rigid-ion Morse (force field) run on Ca₂SnO₄(010) (Pbam, orthorhombic), film thickness 9.7 Å finished: surface energy = 1.49 J/m²